{"formula": "orthorhombic BaCuO2 (barium cuprate)", "sg": "#65", "xc": "PBEsol", "N(E) within ~0.4 eV of EF [states/eV per atom]": 0.313}
{"formula": "hexagonal C2GaTi3", "sg": "#194", "xc": "LDA+SOC", "N(E) within ~0.4 eV of EF [states/eV per atom]": 0.311}
{"formula": "LaPb3", "sg": "R-3m", "xc": "r2SCAN", "remark": "doubtful", "N(E) within ~0.4 eV of EF [states/eV per atom]": 0.640}
{"formula": "orthorhombic HfTi4Zr", "sg": "#71", "xc": "OFR2", "N(E) within ~0.4 eV of EF [states/eV per atom]": 1.052}
{"formula": "monoclinic SSe3Ti2", "sg": "#12", "xc": "rVV10", "N(E) within ~0.4 eV of EF [states/eV per atom]": 0.371}
{"formula": "TaNb2Au6Al3", "sg": "Cmmm", "xc": "HSEsol", "N(E) within ~0.4 eV of EF [states/eV per atom]": 0.383}
{"formula": "orthorhombic CoIn2Y", "sg": "#63", "xc": "r2SCAN", "N(E) within ~0.4 eV of EF [states/eV per atom]": 0.788, "frequency of the highest optical mode at Γ in the computed cell [cm-1]": 202.7}
{"formula": "tetragonal AgAuGa2Zr8", "sg": "#89", "xc": "r2SCAN+SOC", "N(E) within ~0.4 eV of EF [states/eV per atom]": 1.068}
{"formula": "MgLaPdSi2", "sg": "F222", "xc": "HISS", "N(E) within ~0.4 eV of EF [states/eV per atom]": 0.206}
{"formula": "tetragonal Ce4Ge3Mn4Si", "sg": "#107", "case": "pressurized to 20 GPa", "xc": "r2SCAN", "remark": "doubtful: two programs disagree under PBEsol", "N(E) within ~0.4 eV of EF [states/eV per atom]": 1.364}
{"formula": "tetragonal AgAuIn4", "sg": "#123", "xc": "HISS", "N(E) within ~0.4 eV of EF [states/eV per atom]": 0.281}
{"formula": "cubic FeGeHfRu", "sg": "#216", "xc": "AM05", "N(E) within ~0.4 eV of EF [states/eV per atom]": 0.317}
{"formula": "Pt2ZnAl", "sg": "P4/mmm", "xc": "PBEsol", "N(E) within ~0.4 eV of EF [states/eV per atom]": 0.237, "frequency of the highest optical mode at Γ in the computed cell [cm-1]": 312.1}
{"formula": "AlB2-type tantalum diboride", "sg": "#191", "xc": "PBEsol", "N(E) within ~0.4 eV of EF [states/eV per atom]": 0.327}
{"formula": "orthorhombic CoMo2RuW", "sg": "#42", "xc": "PBEsol", "N(E) within ~0.4 eV of EF [states/eV per atom]": 1.049, "frequency of the highest optical mode at Γ in the computed cell [cm-1]": 247.4}
{"formula": "MnPd3", "sg": "R-3m", "xc": "LDA", "N(E) within ~0.4 eV of EF [states/eV per atom]": 1.133, "near-EF spin polarization [%]": 19.25, "highest spin magnetic moment among all atomic sites [μB]": 3.810, "observed": "MnPd3 (long-period Cu3Au-type superlattice, I4/mmm): ordered moment = 4.1 μB (powder, for Mn, neutron diffraction)"}
{"formula": "tetragonal Bi4Sc7Zr", "sg": "#121", "case": "using the ZrSc7Sb4 cell parameters", "xc": "HSE06", "N(E) within ~0.4 eV of EF [states/eV per atom]": 0.591}
{"formula": "TiS", "sg": "Cmcm", "xc": "r2SCAN", "N(E) within ~0.4 eV of EF [states/eV per atom]": 0.610, "frequency of the highest optical mode at Γ in the computed cell [cm-1]": 381.0}
{"formula": "triclinic AlGaGe2Nb5Ta3", "sg": "#1", "xc": "r2SCAN", "N(E) within ~0.4 eV of EF [states/eV per atom]": 0.626, "frequency of the highest optical mode at Γ in the computed cell [cm-1]": 406.0, "formation energy referenced to the P422 phases of Ta8AlGaGe2 and Nb8AlGaGe2 [meV atom⁻¹]": -0.740}
{"formula": "hexagonal AlC4Mo6Ru", "sg": "#187", "xc": "SCAN+rVV10", "N(E) within ~0.4 eV of EF [states/eV per atom]": 0.630}
{"formula": "rock salt scandium monosulfide", "sg": "#225", "xc": "r2SCAN", "N(E) within ~0.4 eV of EF [states/eV per atom]": 0.529}
{"formula": "SnPb3S8", "sg": "P422", "xc": "PBEsol", "N(E) within ~0.4 eV of EF [states/eV per atom]": 0.053, "Hill-averaged shear modulus GH [GPa]": 24.38, "polycrystalline Young's modulus (Hill) [GPa]": 64.46, "frequency of the highest optical mode at Γ in the computed cell [cm-1]": 482.7, "Hill-averaged Poisson ratio": 0.322, "polycrystalline longitudinal elastic wave velocity vl [km s⁻¹]": 3.902}
{"formula": "trigonal HgPSb", "sg": "#156", "xc": "r2SCAN+D3(BJ)", "N(E) within ~0.4 eV of EF [states/eV per atom]": 0.120, "frequency of the highest optical mode at Γ in the computed cell [cm-1]": 356.5}
{"formula": "orthorhombic IrMgRuSn", "sg": "#44", "xc": "r2SCAN", "N(E) within ~0.4 eV of EF [states/eV per atom]": 0.398}